Simulation summary

CdZn2SnSe2Te2 [Cmm2] by HSE06@PBE -> calculated E_gap 0.87 eV